{"formula": "PtNi6Ge4", "sg": "P3m1, trigonal", "case": "germanium-site antimony (site 1 of 4), 1 in 12", "xc": "r2SCAN+rVV10", "energy of substitution [eV]": -0.21}
{"formula": "Al2In2PSb3", "sg": "Cm, monoclinic", "xc": "GGA-PBEsol", "remark": "doubtful: the gap is so narrow that the bands may be inverted", "hole effective mass (harmonic mean over directions) [m_e]": 0.092}